First-principles data

Calculations on tetragonal Cu$_{2}$YMnSe$_{4}$ in I-42m with MS-PBEl yield a density of electronic states g(E) within roughly 0.2 eV on either side of the Fermi level of 0.475 states/eV per atom, a spin polarization around the Fermi energy of 98.40 % and a largest atomic spin magnetic moment of 4.013 Bohr magnetons.
With DFT-PBEsol, we obtain for monoclinic MgCd$_{3}$Zn$_{2}$Se$_{6}$ in Cm (-1.5% biaxial strain in the (001) plane) a direction-averaged hole mass m$_{h}$ (harmonic mean) of 0.252 m₀, an energy relative to the unstrained structure of 2.836 meV per atom and a mean biaxial stress (tension positive) of -1.092 GPa.
With DFT-PBEsol, we obtain for orthorhombic HfTa$_{2}$Cu$_{3}$Zn$_{6}$ in Cmm2 (remark: without LO-TO splitting) an ω$_{max}$(Γ) of 214 cm-1.
Calculations on Cd3Zn4SSe6 in Cm with CAM-B3LYP yield a computed smallest valence-to-conduction band gap at the same k-point of 4.583 eV.
Calculations on triclinic C$_{14}$H$_{14}$N$_{4}$O$_{4}$ in P-1 (at 1 GPa) with HSE06+D3(BJ) (remark: doubtful: the cell isn't fully relaxed) yield an electron effective mass m* of 2.82 m₀.
Calculations on cubic ZrAg$_{3}$S$_{4}$ in P-43m with PET-OMat-S (machine-learned potential) yield a cell volume per atom of 28.8 Å3/atom.
Calculations on tetragonal HfZrPt$_{2}$Pd$_{4}$ in P4/mmm (-1.6% biaxial strain in the (110) plane) with DFT-r2SCAN yield a lattice parameter a of 5.627 Å, a cell length c of 3.973 Å, a theoretical density of 14.34 g/cc, an avg. NN distance r$_{NN}$ of 2.787 Å, a minimum first-shell distance around Pt of 2.789 Å and a distance from platinum to the furthest atom in its first coordination sphere of 2.834 Å.
With PET-MAD-S 1.6 (machine-learned potential), we obtain for RuCu3Al3 in R3m an elastic stiffness coefficient c$_{44}$ of 62.82 GPa, a Hill-averaged Poisson ratio of 0.296, an aggregate compressional wave velocity V$_{P}$ of 5.515 km s⁻¹, a shear sound speed (polycrystalline) of 2.968 km s⁻¹ and a Debye temperature Θ$_{D}$ from the average sound velocity of 414.8 K.
With DFT-r2SCAN, we obtain for Zr2SSeTe2 in Pmm2 (remark: doubtful: it includes the strain energy of another functional's geometry) a ΔH$_{f}$ of -1.16 eV/atom.
With DFT-r2SCAN, we obtain for tetragonal Sr$_{2}$RuS$_{4}$ in I4/mmm a density of electronic states g(E) within roughly 0.2 eV on either side of the Fermi level of 0.644 states/eV per atom.
With DFT-r2SCAN, we obtain for monoclinic Pb$_{3}$SnTe$_{4}$ in C2/m (-0.5% biaxial strain in the (001) plane) a cell volume per atom of 34.0 Å3/atom.
Calculations on tetragonal LaPt$_{2}$Ge$_{2}$ in I4/mmm (on the lattice of UPt2Ge2) with AM05 yield a computed bandgap of 0.00 eV. When unstrained LaPt2Ge2 (P21/c) is measured, the band gap is 0 eV (a metal, no gap).
With r2SCAN+D3(BJ), we obtain for monoclinic TiPt$_{2}$S$_{5}$Se in Cm a minimum first-shell distance around Ti of 2.336 Å and a distance from titanium to the furthest atom in its first coordination sphere of 2.607 Å.
Calculations on monoclinic Sr$_{3}$V$_{2}$O$_{8}$ (strontium orthovanadate) in C2/m with DFT-HSE06 yield a ΔH$_{f}$ of -2.99 eV/atom.
Calculations on rhombohedral Mg$_{2}$HfPO$_{6}$ in R3 with DFT-r2SCAN (remark: doubtful: the average over energy may be far from the value at the Fermi level itself, and can even change the other way) yield a density of electronic states g(E) within roughly 0.2 eV on either side of the Fermi level of 0.485 states/eV per atom.
With HISS, we obtain for monoclinic C$_{4}$H$_{10}$ in P2$_{1}$/c (remark: doubtful) a direction-averaged hole mass m$_{h}$ (harmonic mean) of 3.101 m₀.